First-principles data

* Ga₃AlAs₂Sb₂ in No. 160, uniaxial ε_[11̄00] = +2%, ε_⊥ = 0: LDA E_strained − E_unstrained 3.252 meV atom⁻¹, σ (uniaxial, tension positive) 2.102 GPa
* W₂MoS₆ in No. 8, +1.2% equibiaxial strain in (001): PET-OMat-S+D3(BJ) (machine-learned potential) E_strained − E_unstrained 2.139 meV atom⁻¹, mean in-plane stress σ_∥ (positive = tensile) 1.571 GPa
* fluorite-type strontium chloride in No. 225, -1.5% equibiaxial strain in (001): PET-MAD-S 1.6+D3(BJ) (machine-learned potential) E_strained − E_unstrained 3.558 meV atom⁻¹, mean in-plane stress σ_∥ (positive = tensile) -1.383 GPa
* AlSb (aluminum antimonide), -3.6% biaxial strain in (001), no Poisson relaxation: rSCAN E_strained − E_unstrained 32.92 meV atom⁻¹, mean in-plane stress σ_∥ (positive = tensile) -5.333 GPa
* HgZn₃SeTe₃ in No. 25, +3.38% [100]/[010] shear strain: r²SCAN E_strained − E_unstrained 1.442 meV atom⁻¹, τ_shear 0.479 GPa
* cubic boron arsenide, +1.8% [110]/[001] shear strain: BEEF-vdW E_strained − E_unstrained 2.038 meV atom⁻¹, τ_shear 2.582 GPa
* NiAuPb2 in P-3m1, -3.6% biaxial strain in the (10-10) plane: HSE (remark: doubtful) E_strained − E_unstrained 15.26 meV atom⁻¹
* YSc₃In₂N₆ in No. 156, +4.5% equibiaxial strain in (101̄0): r2SCAN-L E_strained − E_unstrained 54.88 meV atom⁻¹, mean in-plane stress σ_∥ (positive = tensile) 14.84 GPa
* Ga5PAsSb3 in R3m, +0.5% uniaxial strain along [11-20]: PBE0 E_strained − E_unstrained 0.239 meV atom⁻¹, σ (uniaxial, tension positive) 0.583 GPa
* alpha-PbO2-type SnO2 in Pbcn, +3.6% shear strain between [010] and [100]: GGA-PBEsol E_strained − E_unstrained 5.527 meV atom⁻¹, τ_shear 4.116 GPa
* SC16 gallium arsenide, uniaxial ε_[001] = +3%, ε_⊥ = 0: HSE E_strained − E_unstrained 7.454 meV atom⁻¹, σ (uniaxial, tension positive) 3.740 GPa
* In₂AlNAs₂ in No. 119, +1% equibiaxial strain in (001): r2SCAN+rVV10 E_strained − E_unstrained 1.391 meV atom⁻¹, mean in-plane stress σ_∥ (positive = tensile) 1.065 GPa
* SrO2 in Immm, +1% uniaxial strain along [100]: LDA E_strained − E_unstrained 0.421 meV atom⁻¹, σ (uniaxial, tension positive) 0.938 GPa
* 33R-silicon carbide, +3% biaxial strain in (0001), no Poisson relaxation: r²SCAN E_strained − E_unstrained 34.21 meV atom⁻¹, mean in-plane stress σ_∥ (positive = tensile) 16.54 GPa
* Ruddlesden-Popper K₃Zn₂F₇, +2.4% equibiaxial strain in (100): PET-MAD-S 1.6 (machine-learned potential) E_strained − E_unstrained 5.795 meV atom⁻¹, mean in-plane stress σ_∥ (positive = tensile) 2.559 GPa
* MgHgBeS₃ in No. 44, -3% equibiaxial strain in (001): LDA E_strained − E_unstrained 8.992 meV atom⁻¹, mean in-plane stress σ_∥ (positive = tensile) -2.465 GPa
* Pb2SeTe in Pmm2, +2.4% uniaxial strain along [010]: PET-MAD-S 1.6 (machine-learned potential) E_strained − E_unstrained 4.966 meV atom⁻¹, σ (uniaxial, tension positive) 1.955 GPa
* Cu3Au-type CrPt₃, +2.25% biaxial strain in (110), no Poisson relaxation: PET-OMat-S (machine-learned potential) E_strained − E_unstrained 21.00 meV atom⁻¹, mean in-plane stress σ_∥ (positive = tensile) 9.348 GPa
* PtSSe in No. 12, +2.4% biaxial strain in (100), no Poisson relaxation: PET-OMat-S+D3(BJ) (machine-learned potential) E_strained − E_unstrained 14.52 meV atom⁻¹, mean in-plane stress σ_∥ (positive = tensile) 4.428 GPa
* KAlSiO₄ in No. 82, +3.6% biaxial strain in (110), no Poisson relaxation: r²SCAN E_strained − E_unstrained 16.01 meV atom⁻¹, mean in-plane stress σ_∥ (positive = tensile) 4.346 GPa
* PtAu2 in C2/m, -1.2% uniaxial strain along [100]: EAM (force field) E_strained − E_unstrained 0.630 meV atom⁻¹, σ (uniaxial, tension positive) -0.831 GPa
* BSiPN4 in R3, +4.5% biaxial strain in the (10-10) plane, other dimensions held: optPBE-vdW E_strained − E_unstrained 68.06 meV atom⁻¹, mean in-plane stress σ_∥ (positive = tensile) 18.66 GPa
* Lu₂C₃N₆ in No. 167, under uniaxial strain of +1.6% in the [11̄00] direction: r²SCAN E_strained − E_unstrained 0.577 meV atom⁻¹, σ (uniaxial, tension positive) 0.771 GPa
* In₅Ga₂P₅As₂ in No. 160, -1.5% equibiaxial strain in (0001): r²SCAN E_strained − E_unstrained 5.243 meV atom⁻¹, mean in-plane stress σ_∥ (positive = tensile) -2.297 GPa
* Li₁₀N₃Br in No. 187, +2% equibiaxial strain in (0001): r²SCAN E_strained − E_unstrained 3.153 meV atom⁻¹, mean in-plane stress σ_∥ (positive = tensile) 2.394 GPa
* delafossite ScCuO₂ in No. 166, under uniaxial strain of -0.8% in the [11̄00] direction: r²SCAN E_strained − E_unstrained 0.476 meV atom⁻¹, σ (uniaxial, tension positive) -1.500 GPa
* ordered InAs₀.₄Sb₀.₆ in No. 160, +1.5% biaxial strain in (112̄0), no Poisson relaxation: GGA-PBEsol E_strained − E_unstrained 4.682 meV atom⁻¹, mean in-plane stress σ_∥ (positive = tensile) 1.523 GPa
* Y₂CN₂O₂ in No. 194, uniaxial ε_[0001] = +2.25%, ε_⊥ = 0: PET-OMat-S (machine-learned potential) E_strained − E_unstrained 4.909 meV atom⁻¹, σ (uniaxial, tension positive) 4.868 GPa
* alpha-silver gallium oxide, under uniaxial strain of -3% in the [0001] direction: GGA-PBEsol E_strained − E_unstrained 14.03 meV atom⁻¹, σ (uniaxial, tension positive) -12.43 GPa
* V2S5 in P21/m, -0.5% biaxial strain in the (001) plane: r2SCAN+D3(BJ) E_strained − E_unstrained 0.375 meV atom⁻¹, mean in-plane stress σ_∥ (positive = tensile) -0.607 GPa
* double perovskite NaLa₂TaO₆, +1.5% [010]/[100] shear strain: r²SCAN E_strained − E_unstrained 0.549 meV atom⁻¹, τ_shear 0.845 GPa
* GaBP₂ in No. 115, uniaxial ε_[001] = +1%, ε_⊥ = 0: WC E_strained − E_unstrained 1.084 meV atom⁻¹, σ (uniaxial, tension positive) 2.270 GPa